Cs₂TaNbO₆ in Pmm2, under biaxial strain of -3.6% in the (001) plane, other dimensions fixed / PET-MAD-S 1.6+D3(BJ) (machine-learned potential) / strain energy 40.37 meV per atom / average in-plane stress (tensile positive) -10.74 GPa
GeSiO₄ in Cmmm, ε = +1.5% along [100], all other strain components zero / vdW-DF-C09 / strain energy 3.219 meV per atom / longitudinal stress in uniaxial tension (+) or compression (−) 7.713 GPa
WMo₂S₆ in Cm, under biaxial strain of +3% in the (001) plane, other dimensions fixed / PET-MAD-S 1.6+D3(BJ) (machine-learned potential) / strain energy 28.72 meV per atom / average in-plane stress (tensile positive) 7.904 GPa
Sc2S3 in C2/m, +1% uniaxial strain along [010] / SevenNet-0+D3(BJ) (machine-learned potential) / strain energy 0.600 meV per atom / longitudinal stress in uniaxial tension (+) or compression (−) 0.940 GPa
Ti₂Sn₂S₇Se in P3m1, -1.2% [11̄00] uniaxial strain / PBE+D3(BJ) / strain energy 1.257 meV per atom / longitudinal stress in uniaxial tension (+) or compression (−) -1.519 GPa
SnGe in Pm, +1.12% shear strain between [010] and [001] / GFN1-xTB (tight binding) / strain energy 0.255 meV per atom / shear stress τ 0.246 GPa
cubic perovskite SrCoO₃ in Pm3̄m, under biaxial strain of -2.4% in the (001) plane / PET-OMat-S (machine-learned potential) / strain energy 6.320 meV per atom / average in-plane stress (tensile positive) -4.156 GPa
theta-TaN in P6̄m2, under biaxial strain of -1.5% in the (0001) plane / PET-MAD-S 1.6 (machine-learned potential) / strain energy 10.58 meV per atom / average in-plane stress (tensile positive) -10.81 GPa
Sn₂Ge₅Si in P3m1, +2.25% [0001] uniaxial strain / GFN1-xTB (tight binding) / strain energy 4.087 meV per atom / longitudinal stress in uniaxial tension (+) or compression (−) 2.151 GPa
Ba2TiTaO6 in P4/mmm, +2.4% biaxial strain in the (100) plane / MACE-MPA-0 (machine-learned potential) / strain energy 12.61 meV per atom / average in-plane stress (tensile positive) 5.861 GPa
SnGeSi₆ in P4̄2m, +2.25% [110] uniaxial strain / PBE / strain energy 4.526 meV per atom / longitudinal stress in uniaxial tension (+) or compression (−) 2.857 GPa
Zn2SiO4 in I-42d, +2.25% shear strain between [110] and [001] / rigid-ion Morse (force field) / strain energy 1.315 meV per atom / shear stress τ 1.654 GPa